Calculated properties

At the LDA level, triclinic SnGeS2SeTe (P1) (remark: doubtful: it includes the strain energy of another functional's geometry) shows an alloy formation enthalpy from the Pm parent compounds Ge2S2SeTe and Sn2S2SeTe of 24.94 meV per atom.